Computed values

- tetragonal (P42/nmc) Hf0.5Zr0.5O2 with Fe on 18.8% of the cation sites and compensating vacancies on 4.69% of the O sites, stress-free, one quasi-random Hf13Zr13Fe6O61 cell: r2SCAN+rVV10 (remark: the tetragonal cell is distorted, and is tetragonal only on average) average dynamical charge of Fe, Born (transverse) 3.64 e, average dynamical charge of Hf, Born (transverse) 5.29 e, average dynamical charge of Zr, Born (transverse) 5.31 e, average dynamical charge of O, Born (transverse) -2.62 e